First-principles data

hybrid DFT (HSE06) run on monoclinic LaAgSe2 (Cc, #9) finished: calculated minimum direct energy gap = 2.67 eV, calculated E_gap with SO coupling = 2.01 eV
r2SCAN + SOC run on AlVO4 (I-4) finished: valence-band spin splitting = 0.00 meV, spin splitting of the conduction band = 0.00 meV
DFT (r2SCAN) run on Na5InS4 (P21/m) finished: C44 = 8.7 GPa, C55 = 17.1 GPa, C66 = 18.5 GPa, C15 = 1.3 GPa, C25 = -6.7 GPa, C35 = 9.3 GPa
DFT (r2SCAN) run on RhPd3As2 (Ibam) finished: average Bader charge of Rh = -0.14 e, average Bader charge of Pd = -0.03 e, average Bader charge of As = 0.12 e
r2SCAN+rVV10 run on tetragonal Tl2HgGeTe4 (I-42m, #121) finished: Vzz(Te) = 42.4 ×10²¹ V/m², asymmetry parameter of the electric field gradient at Te = 0.74
DFT (r2SCAN) run on Pd14CuGe (Amm2) finished: n(Ge 4p) per atom summed over filled states = 2.6, normalized first moment of the occupied Ge 4p projected density of states about EF = -4.43 eV
hybrid DFT (HSE06) run on monoclinic Mn2SnBr6 (C2/m, #12) finished: largest magnitude of the magnetisation integrated over one Mn-centred atomic sphere = 4.57 μB
r2SCAN+rVV10 run on C6H18Cl2N18NiO4 (P3) finished: average Bader charge of Ni = 1.22 e, average Bader charge of C = 1.35 e, average Bader charge of O = -1.06 e, average Bader charge of N = -0.83 e, average Bader charge of H = 0.40 e, average Bader charge of Cl = 1.28 e
r2SCAN+rVV10 run on tetragonal ordered Hg0.5Cd0.5Se (P-4m2, #115) finished: Vzz(Cd) = 0.50 ×10²¹ V/m², asymmetry parameter of the electric field gradient at Cd = 0.00, Vzz(Se) = 5.55 ×10²¹ V/m², asymmetry parameter of the electric field gradient at Se = 0.97
r2SCAN+rVV10 run on triclinic C18H10F12I2N2 (P-1, #2) finished: shear modulus = 6.0 GPa, elastic modulus = 15.7 GPa, Poisson's ratio ν = 0.31, theoretical density = 2.40 g/cm3, incompressibility K = 11.6 GPa, universal anisotropy index (5G_V/GR + KV/KR − 6) = 7.5
r2SCAN+rVV10 run on triclinic C9H8Cl3NO2 (P-1, #2) finished: B0 = 13 GPa
DFT (r2SCAN) run on Y2Ni5B4 (C2/m) finished: abs. cross section per particle volume (small sphere in water, 400–700 nm) = 19 μm²/μm³, abs. cross section per particle volume (small sphere in water, 700–1350 nm) = 5.6 μm²/μm³
r2SCAN+rVV10 run on monoclinic TlCuBr5 (C2/c, #15) finished: calculated E_gap = 0.22 eV
r2SCAN+rVV10 shifted to the HSE06 gap run on triclinic C15H12Br2O3 (P-1, #2) finished: direct absorption onset at α = 1 μm⁻¹ = 3.73 eV, calculated E_onset − Eg = 0.01 eV, direct absorption onset at α = 10 μm⁻¹ = 3.85 eV, direct-transition absorption coefficient α(589 nm) = 0.00 per μm, ideal PCE at 0.5 μm absorber thickness (direct transitions only) = 0.5 %
r2SCAN+U+rVV10 run on CrBr2 (C2/m) finished: mean Cr spin magnetic moment including the spin polarization it induces = 4 μB
r2SCAN+rVV10 run on tetragonal Tl2PdCl4 (P4/mmm, #123) finished: effective mass of holes in the a–b plane = 0.70 m₀, hole eff. mass (c direction) = 0.46 m₀